ordered Ga₀.₇₅Al₀.₂₅Te₀.₂₅Se₀.₇₅ [P3m1, No. 156], (0001) in-plane biaxial strain of +0.5%; HSE06+D3; theoretical direct band gap: 1.318 eV; strain-induced change in total energy: 0.384 meV per atom; average in-plane normal stress (+ tensile, − compressive): 0.536 GPa